tetragonal HfCuSiP (P4/nmm, tetragonal); DFT (r2SCAN); density of states at the Fermi energy 0.14 per eV per atom
monoclinic Au₆In₂Sn (C2/m, monoclinic); DFT (r2SCAN); ratio of absorption cross-section to particle volume for a small sphere suspended in water at wavelengths of 400 to 700 nm 15 μm²/μm³; ratio of absorption cross-section to particle volume for a small sphere suspended in water at wavelengths of 700 to 1350 nm 3.9 μm²/μm³
triclinic Lu₄Zr₃O₁₂ (P1, triclinic); DFT (r2SCAN); pressure derivative of the band gap -5.3 meV/GPa; calculated band-gap deformation potential dE_g/d ln V 0.98 eV; calculated volume deformation potential of the minimum direct band gap -0.28 eV; B 185 GPa
Tl2Ba4Cu2HgO10 (I4/mmm); r2SCAN+U; Cu spin moment magnitude (with SOC) 0.56 μ_B
rhombohedral SrNiSi₂ (R-3m, rhombohedral); DFT (r2SCAN); V/N 18.9 Å³/atom
orthorhombic YAuSnS₃ (Pnma, orthorhombic); DFT (r2SCAN); ΔE(VB1–VB2) 0.16 eV
cubic NiCuSb (F-43m, cubic); DFT (r2SCAN); density of states at the Fermi level with spin-orbit coupling 0.48 per eV per atom
orthorhombic LaFe₂In (Pmma, orthorhombic); DFT (r2SCAN); shear modulus 23.7 GPa; Young's modulus 63.7 GPa; Poisson coefficient 0.34; mass per unit volume 7.32 g/cm3; B 65.9 GPa; elastic anisotropy index Aᵁ 9.6